Computed values

| formula | system | theory | remark | intrinsic-atomic-orbital (IAO) charge of In (ground state) [e] |
|---|---|---|---|---|
| a-Al2O3/a-InGaZnO4 stack | In atom (bonded to 2 O at 2.15 to 2.18 Å and 1 Al at 2.68 Å; 1.3 Å from the defect's centre; 1.1 Å into the amorphous Al2O3 from the interface) at an O vacancy (charge 0; 2.0 Å into the amorphous Al2O3 from the interface) in a stack | HSE06 | one small model of the interface; includes a wider rearrangement of the stack | 0.78 |
| a-HfO2/a-InGa3Zn2O8 stack | In atom (bonded to 7 O at 2.16 to 2.44 Å; 2.4 Å into the amorphous InGa3Zn2O8 from the interface) in a stack | HSE06 | one small model of the interface | 1.20 |
| a-HfO2/a-In3GaZn2O8 stack | In atom (bonded to 4 O at 2.06 to 2.20 Å and 1 N at 2.20 Å; bonded to the added N; 3.1 Å into the amorphous In3GaZn2O8 from the interface) at N on O's site with added H (charge 0; 2.4 Å into the amorphous In3GaZn2O8 from the interface) in a stack | HSE06 | one small model of the interface; a lower structure may be missing | 1.16 |
| Al2O3 on In0.5Ga0.5As(001) with cation termination | In atom (bonded to 3 O at 2.09 to 2.35 Å and 2 As at 2.66 to 2.84 Å; 0.2 Å into the In0.5Ga0.5As from the interface) in a stack | HSE06 | one small model of the interface; the alloy is an ordered stand-in | 0.95 |